{"compound": "w-AlN", "system": "defect pair of Hf incorporated on the Al sublattice and Ti incorporated on the Al sublattice, charge 0, spin 1, about C1 symmetry, nucleus: Al with 4 N at 1.82 to 1.90 Å, 3.23 Å from the atom with the most spin", "method": "r²SCAN on HSE06 geometries", "remark": "the isotropic part lacks core polarization", "isotropic ²⁷Al HFCC [MHz]": 25.4, "b(²⁷Al) = (A_∥ − A_iso)/2 [MHz]": 1.45}
{"compound": "θ-Al2O3", "system": "Si incorporated on the Al sublattice, charge 0, spin 1/2, on the Al site with 4 O at a mean 1.77 Å, about C1 symmetry, nucleus: Al with 4 O at 1.77 to 1.83 Å, 2.56 Å from the atom with the most spin", "method": "PBEsol on HSE06 geometries", "remark": "this charge is never the stable one; the isotropic part lacks core polarization", "isotropic ²⁷Al HFCC [MHz]": 156, "b(²⁷Al) = (A_∥ − A_iso)/2 [MHz]": 13.3}